Calculated properties

Compound & Space group & Theory & Remark & Energy of mixing from TaNbAs4 and TaNbP4 in the Cm structure [meV/atom] \\
\hline
Ta2Nb2As7P & P1 & SCAN & doubtful: it includes the strain energy of another functional's geometry & 7.394 \\
Ta$_{2}$Nb$_{2}$As$_{3}$P$_{5}$ & P1 & HSE06 hybrid DFT & doubtful: it includes the strain energy of another functional's geometry & 14.32 \\
Ta$_{2}$Nb$_{2}$AsP$_{7}$ & P1 & SCAN & doubtful: it includes the strain energy of another functional's geometry & 8.115 \\